First-principles data

CrB4 (Immm) (+1.6% uniaxial strain along [100], other dimensions held) was studied in r2SCAN, where its average nearest-neighbor distance ⟨d_NN⟩ equals 1.801 Å, its smallest first-neighbour distance of boron equals 1.729 Å and its maximum first-shell bond length around boron equals 1.864 Å. Within PBEsol, Ag4RhCu (I422) (on the lattice of Mg4RhCu) is found to have an average nearest-neighbor distance ⟨d_NN⟩ of 2.707 Å and a mean bond length between the Ag site and its 15 nearest neighbours of 3.125 Å. RbNaTa2O6 (Fm-3m) (lattice parameters set to KNaTa2O6 values) was studied in HSE06, where its average nearest-neighbor distance ⟨d_NN⟩ equals 2.147 Å and its mean bond length between the Rb site and its 12 nearest neighbours equals 2.804 Å. Within r2SCAN, Ga9NAs8 (P31m) ((10-10) biaxial strain, ε_∥ = +2.4%, ε_⊥ = 0) is found to have an average nearest-neighbor distance ⟨d_NN⟩ of 2.334 Å, a smallest first-neighbour distance of nitrogen of 2.074 Å and a maximum first-shell bond length around nitrogen of 2.097 Å. Within r2SCAN, CaZnGeH (P4/nmm) (on the lattice of CaNiGeH) is found to have an average nearest-neighbor distance ⟨d_NN⟩ of 2.391 Å and a mean bond length between the Zn site and its 4 nearest neighbours of 2.523 Å. Within r2SCAN, MoCu (Pmma) (lattice parameters set to MoPt values) is found to have an average nearest-neighbor distance ⟨d_NN⟩ of 2.653 Å and a mean bond length between the Cu site and its 12 nearest neighbours of 2.778 Å. InAl2P2As (P3m1) (+4.5% biaxial strain in the (10-10) plane, other dimensions held) was studied in r2SCAN, where its average nearest-neighbor distance ⟨d_NN⟩ equals 2.494 Å, its smallest first-neighbour distance of arsenic equals 2.533 Å and its maximum first-shell bond length around arsenic equals 2.621 Å. CdZn4S5 (R3m) ([0001]–[11-20] shear strain: +1.8%) was studied in HSE06, where its average nearest-neighbor distance ⟨d_NN⟩ equals 2.363 Å, its smallest first-neighbour distance of zinc equals 2.343 Å and its maximum first-shell bond length around zinc equals 2.379 Å. Within r2SCAN, Mo4W5 (P-3m1) ([1-100]–[0001] shear strain: +3%) is found to have an average nearest-neighbor distance ⟨d_NN⟩ of 2.725 Å, a smallest first-neighbour distance of molybdenum of 2.724 Å and a maximum first-shell bond length around molybdenum of 2.766 Å. Within r2SCAN, NiSi (Pmmn) (+3% shear strain between [010] and [100]) is found to have an average nearest-neighbor distance ⟨d_NN⟩ of 2.329 Å, a smallest first-neighbour distance of silicon of 2.329 Å and a maximum first-shell bond length around silicon of 2.673 Å. Pd3Nb2O8 (P-1) (lattice parameters set to Cu3Nb2O8 values) was studied in r2SCAN, where its average nearest-neighbor distance ⟨d_NN⟩ equals 1.910 Å and its mean bond length between the Pd site and its 4 nearest neighbours equals 1.990 Å. ZnLaSn (I4/mmm) (on the lattice of MgLaSn) was studied in r2SCAN, where its average nearest-neighbor distance ⟨d_NN⟩ equals 3.150 Å and its mean bond length between the Zn site and its 12 nearest neighbours equals 3.248 Å. K2AgSbO4 (I-4) ((001) biaxial strain, ε_∥ = +2%, ε_⊥ = 0) was studied in r2SCAN, where its average nearest-neighbor distance ⟨d_NN⟩ equals 2.185 Å, its smallest first-neighbour distance of antimony equals 1.895 Å and its maximum first-shell bond length around antimony equals 1.895 Å. Within r2SCAN, SnSi7 (I-42m) (-3% biaxial strain in the (001) plane, other dimensions held) is found to have an average nearest-neighbor distance ⟨d_NN⟩ of 2.336 Å, a smallest first-neighbour distance of tin of 2.513 Å and a maximum first-shell bond length around tin of 2.513 Å. Within r2SCAN, Si (Ia-3) (-2.4% biaxial strain in the (001) plane) (remark: doubtful: the k-mesh, or the interpolation on it, may be too coarse) is found to have an average nearest-neighbor distance ⟨d_NN⟩ of 2.311 Å, a smallest first-neighbour distance of silicon of 2.311 Å and a maximum first-shell bond length around silicon of 2.374 Å. Within r2SCAN, 4H-SiC (P6_3mc) ((11-20) biaxial strain, ε_∥ = -1.5%, ε_⊥ = 0) is found to have an average nearest-neighbor distance ⟨d_NN⟩ of 1.861 Å, a smallest first-neighbour distance of silicon of 1.860 Å and a maximum first-shell bond length around silicon of 1.871 Å.